Q: What does rev-vdW-DF2 give for the reaction RuH2(PF3)2* → RuH2(PF3)* + PF3* on Ru(0001) (remark: this method missed its lab check; a ligand is bound by another atom than usual; an earlier saddle may be higher)?
A: The activation barrier from the adsorbed reactant is 0.45 eV.

Q: What does r2SCAN with HSE06 band edges give for a Cu-on-Hf substitution (Cu_Hf) in ferroelectric orthorhombic HfO2 (Δμi = 0 for all elements, relative to the elemental phases) (remark: not checked against measurements)?
A: The formation energy with Fermi level in mid gap is 9.03 eV and the most stable charge with Fermi level in mid gap is -2 e.

Q: What does ωB97M-V//ωB97X-D3(BJ) give for the gas-phase dissociation GeMe2I2⁻ → GeMeI2⁻ + CH3 (remark: not checked against measurements)?
A: The dissociation energy at 0 K is 1.35 eV.

Q: What does r2SCAN+rVV10 on r2SCAN geometries give for an added Al atom in a-Zn2SiO4 (charge state +3, EF at midgap, averaged over the lowest-energy site of each cell) (remark: not checked against measurements; a learned potential made the glass)?
A: The solution energy (against bulk Al) is -5.45 eV and the solution energy (against a free Al atom) is -9.19 eV.

Q: What does PBEsol on r2SCAN+rVV10 geometries give for a Pca2_1 ZrO2 (111) slab in vacuum (5 cation layers) (P ∥ c, 6 H2O(ads) per face, 46 Å² cell) (remark: the same calculation in r2SCAN+rVV10 missed its lab check; includes the effect of the field from its faces' net charge)?
A: The energy change from the bare film (per H2O taken up, negative if favorable) is -0.968 eV.

Q: What does LAK give for the lanthanum iridium boride LaIr4B4 (P42/n, no. 86) (after r2SCAN structural relaxation)?
A: The mean Fermi velocity is 3.76 ×10⁵ m/s.

Q: What does binary-encounter-Bethe (BEB) theory on Hartree-Fock orbitals with an ωB97M-V threshold give for gaseous Ge(CH2SiMe3)Cl3 (name: trichloro(trimethylsilylmethyl)germane) (remark: not checked against measurements)?
A: The peak total electron-impact ionization cross section is 25.5 Å² and the electron energy at the peak of the ionization cross section is 72 eV.

Task: estimate the DFT-LDA result for wurtzite Ga0.75Sc0.25N containing 50 at.% aluminum relative to total cations (0 GPa, Al24Sc12Ga12N48 quasirandom supercell, single configuration, one polar domain) (remark: not checked against measurements).
Answer: elastic constant C11 319 GPa, elastic constant C12 153 GPa, elastic constant C13 131 GPa, elastic constant C33 247 GPa and elastic constant C44 92 GPa

Task: estimate the harmonic transition-state theory on RPBE//rev-vdW-DF2 result for the reaction Rh(acac)(cod)* + O* → Rh(acac)* + cyclo[CH(O)CH2CH2CHCHCH2CH2CH]* on Rh(111) (acac: acetylacetonate, cod: 1,5-cyclooctadiene) (remark: the path may rise further; only an estimate, as no saddle converged).
Answer: log10 of the forward rate constant in s⁻¹ (200 °C, per site at unit coverages) -13.9, log10 of the forward rate constant in s⁻¹ (300 °C, per site at unit coverages) -9.1, log10 of the forward rate constant in s⁻¹ (400 °C, per site at unit coverages) -5.7 and log10 of the backward rate constant in s⁻¹ (300 °C, per site at unit coverages) 1.3

Q: What does HSE06 hybrid DFT give for F in an interstitial position (F_i) in monoclinic As2Se3 (P21/c, no. 14) (remark: a lower state may be missing; this method missed its lab check)?
A: The lowest stable charge is -1 e.

Task: estimate the PBEsol + Boltzmann transport with a constant mean free path result for the strontium platinum germanide SrPtGe3 (I4mm, no. 107) (after r2SCAN structural relaxation) (remark: the same calculation in r2SCAN missed its lab check).
Answer: apparent carrier density from the size of the mean Hall coefficient at 295 K 3.56 ×10²² cm⁻³ and Hall mobility at 295 K per nm of mean free path 1.00 cm²/(V s)

Q: What does rev-vdW-DF2 give for Mo(CO)2 adsorbed on Si-terminated tetragonal MoSi2(112) (remark: this method missed its lab check)?
A: The formation energy (against Mo(s), CH4(g), H2O(g) and H2(g)) is 2.27 eV.

Task: estimate the HSE06-D3(BJ)//r2SCAN+rVV10 result for dicarbonyl(cyclopentadienyl)(ethyl)ruthenium adsorbed on Cu2O(100) with 5.6 bridging OH per nm² (a model of copper's native oxide) (1.43 nm² cell) (remark: not checked against measurements).
Answer: molecular adsorption energy (negative if bound) -0.93 eV

Task: estimate the r2SCAN+rVV10 result for the etch step *CoI + *I → CoI2(g) (the Co is an adatom, and takes I from the terrace) on Co(0001) with a terrace I coverage of 4.8 nm⁻² (periodic surface cell, 0.84 nm² in area) (remark: another form of the site takes a further ligand with no barrier; other bonds change too; the open-shell product is less sure).
Answer: zero-point correction to the reaction energy (to the separated products) -0.02 eV

Task: estimate the harmonic transition-state theory on r2SCAN+rVV10//rev-vdW-DF2 result for SiHCl2* → SiCl2* + H* on the Si-terminated TaSi2(10-12) surface (remark: the same calculation in rev-vdW-DF2 missed its lab check on barriers).
Answer: log10 of the forward rate constant in s⁻¹ (200 °C) 10.8, log10 of the forward rate constant in s⁻¹ (300 °C) 11.3, log10 of the forward rate constant in s⁻¹ (400 °C) 11.6 and log10 of the backward rate constant in s⁻¹ (300 °C, per site at unit coverages) 9.7

Task: estimate the r2SCAN ΔSCF on r2SCAN+rVV10 geometries result for a surface Ru atom (bonded to 6 Al and 4 Ru, and to 2 C of the adsorbate; 0.2 Å above the adsorbate-free surface's top heavy atom; one of 2 alike) beside intact adsorbed pyridine on bare, unpassivated (110) RuAl (adsorbed at a surface density of 1.00 × 10¹⁴ per cm²) (remark: its lab check passed, but had no case like this).
Answer: core-level Ru 3d5/2 binding-energy shift (relative to the substrate's own line) 0.26 eV, initial-state part of the Ru 3d5/2 shift (relative to the substrate's own line) 0.29 eV and final-state (screening) part of the Ru 3d5/2 shift (relative to the substrate's own line) -0.03 eV